Task: estimate the r2SCAN+rVV10 result for hydroxylated monoclinic HfO2(-111), with 2.3 terminal OH and 2.3 bridging OH per nm², after replacing 0.8 OH per nm² by Br (1.31 nm² cell).
Answer: mean Bader charge per added bromine atom bonded to 1 Hf -0.72 e and mean Br-Hf bond length for added Br bonded to 1 Hf 2.759 Å